Crystal  System  Method  Remark  Infrared intensity (per cell, field normal to the surface) [km/mol]
α-cristobalite SiO2(101) with 4.9 single silanols per nm²  band of the Si-O stretch of OH bonded to Si (mixed with the motion of the slab's own bonds; the lower in wavenumber of 2 such; 2 modes per cell) at the reacting site after the step O-H* + SiMe3(OMe) → O-SiMe2(OMe)* + CH4, 1.6 nm² cell  DFT-PBEsol  not checked against measurements; the product may have lower forms  230